Computed values

formula & symmetry & method & n$_{max}$ − n$_{min}$ & refractive index \\
\hline
NaGeI3 & Cmc21 & r2SCAN, of the electrons alone, at long wavelengths & 0.261 & 2.387 \\
GeBr$_2$ (germanium(II) bromide) & P$\bar{3}$m1 & r2SCAN, of the electrons alone, at long wavelengths & 0.469 & 2.369 \\